Calculated properties

According to r2SCAN, Mg3Sb (Pm-3m) has an interband ε2 at 0.5 eV of 19, an interband ε2 at 0.75 eV of 22, an interband ε2 at 1 eV of 51, an interband ε2 at 1.25 eV of 37, an interband ε2 at 1.5 eV of 32 and an interband ε2 at 2 eV of 10.
According to r²SCAN+rVV10, La3P (Pnma, #62) has an interband ε2 at 3 eV of 8.7 and an interband ε2 at 5 eV of 6.5.
According to r2SCAN, Au9Pd3Ba (C2/m, #12) has an interband ε2 at 3 eV of 11 and an interband ε2 at 5 eV of 5.5.
According to r2SCAN, GaFe3Ge2 (P6/mmm, #191) has an interband ε2 at 0.5 eV of 46, an interband ε2 at 0.75 eV of 31, an interband ε2 at 1 eV of 25, an interband ε2 at 1.25 eV of 28, an interband ε2 at 1.5 eV of 28 and an interband ε2 at 2 eV of 25.
According to r2SCAN, Pd4Sr3Si2 (C2/m, #12) has an interband ε2 at 3 eV of 7.2 and an interband ε2 at 5 eV of 4.4.
According to r2SCAN, Zn7PdBa2 (P-4m2, #115) has an interband ε2 at 3 eV of 6.6 and an interband ε2 at 5 eV of 4.6.
According to r2SCAN, ordered CaMg0.5Zn1.5 (R-3m, #166) has an interband ε2 at 0.5 eV of 68, an interband ε2 at 0.75 eV of 39, an interband ε2 at 1 eV of 44, an interband ε2 at 1.25 eV of 21, an interband ε2 at 1.5 eV of 17 and an interband ε2 at 2 eV of 8.8.
According to r2SCAN, Zr6Co2Rh (Immm) has an interband ε2 at 0.5 eV of 65, an interband ε2 at 0.75 eV of 57, an interband ε2 at 1 eV of 45, an interband ε2 at 1.25 eV of 41, an interband ε2 at 1.5 eV of 35 and an interband ε2 at 2 eV of 26.
At the r2SCAN level, Sn4In2Mg3 (C2/m, #12) shows an interband ε2 at 3 eV of 9.0 and an interband ε2 at 5 eV of 1.6.
At the r2SCAN level, Ni2ScGe2Si (I4/mmm, #139) shows an interband ε2 at 3 eV of 15 and an interband ε2 at 5 eV of 11.
At the r²SCAN+rVV10 level, Bi2PtSr (Cmcm, #63) shows an interband ε2 at 3 eV of 9.7 and an interband ε2 at 5 eV of 8.1.
At the r2SCAN level, RuWV4 (Cmmm, #65) shows an interband ε2 at 3 eV of 25 and an interband ε2 at 5 eV of 13.
According to r2SCAN, In3Lu (Pm-3m, #221) has an interband ε2 at 3 eV of 10 and an interband ε2 at 5 eV of 6.1.
At the r²SCAN+rVV10 level, BaPdSb (P63/mmc) shows an interband ε2 at 3 eV of 4.5 and an interband ε2 at 5 eV of 6.3.
According to r2SCAN, MnPt5As (P4/mmm) has an interband ε2 at 3 eV of 15 and an interband ε2 at 5 eV of 6.9.
At the r2SCAN level, Zr4Os2C (Fd-3m) shows an interband ε2 at 3 eV of 18 and an interband ε2 at 5 eV of 11.